DFT results

Crystal, Space group, System, Theory, Remark, Largest shift of a host atom [Å]
CoNiSi4, R-3m, "neutral oxygen at an interstitial site (O_{i}), cell size N_atoms = 24", PBEsol, -, 0.491
ordered GaSe0.5S0.5, R3m, "neutral native sulfur interstitial (S_{i}), cell size N_atoms = 52", PBE+D3(BJ), -, 1.019
tantalum disilicide, P3112, "neutral carbon at an interstitial site (C_{i}), cell size N_atoms = 27", PBEsol, -, 0.337
In2AlN3, P3m1, "neutral fluorine at an interstitial site (F_{i}), cell size N_atoms = 36", PBE, -, 1.171
ZrSn3S8, R-3m, "neutral Zr interstitial, 24-atom cell", PBE, -, 3.576
Ge3Si, R3m, "neutral Ge interstitial, 28-atom cell", PBEsol, -, 0.291
ordered Zr0.5Ti0.5N, R-3m, "neutral oxygen at an interstitial site (O_{i}), cell size N_atoms = 28", PBE, -, 0.299
W2C, Pbcn, "neutral W interstitial, 24-atom cell", PBEsol, -, 0.757
copper, -, "neutral carbon at an interstitial site (C_{i}), cell size N_atoms = 27", LDA, -, 0.107
NaSn2, C2/m, "neutral Na interstitial, 24-atom cell", PBEsol, -, 0.790
In4Ga3AlN8, P-4, "neutral N interstitial, 32-atom cell", PBE, -, 0.820
ordered W0.25Mo0.75S2, Pmm2, "neutral native sulfur interstitial (S_{i}), cell size N_atoms = 24", PBE+D3(BJ), "doubtful: the cells may differ in a second way, such as a distortion that only some of them made, so their differences needn't come from the stated change", 0.980